First-principles data

In2GaSb3 (P3m1) | PET-OMat-S (machine-learned potential) | lowest zone-center optical phonon frequency (negative if imaginary) 24.74 cm-1
Ga4As (P-43m) | LDA | lowest zone-center optical phonon frequency (negative if imaginary) -59.73 cm-1